Computed values

| Formula | Space group | Functional | Result |
|---|---|---|---|
| orthorhombic TiMoN2 | Pmmn | r2SCAN | crystallographic density D_x 7.39 g/cm³; energy relative to the most stable decomposition products 51 meV/atom; atomization energy per atom 6.17 eV atom⁻¹; density of states at the Fermi level 0.17 per eV per atom |
| cubic Fe2Pd6B | Fm-3m | r2SCAN | crystallographic density D_x 10.06 g/cm³; energy relative to the most stable decomposition products 34 meV/atom; atomization energy per atom 4.63 eV atom⁻¹; density of states at the Fermi level 0.29 per eV per atom |
| monoclinic IrB2H | P2/c | r2SCAN | crystallographic density D_x 8.32 g/cm³; energy relative to the most stable decomposition products 188 meV/atom; atomization energy per atom 5.46 eV atom⁻¹; density of states at the Fermi level 0.18 per eV per atom |
| orthorhombic K3RhHfSb3F24 | Pmm2 | r2SCAN | crystallographic density D_x 4.02 g/cm³; energy relative to the most stable decomposition products 79 meV/atom; atomization energy per atom 4.11 eV atom⁻¹ |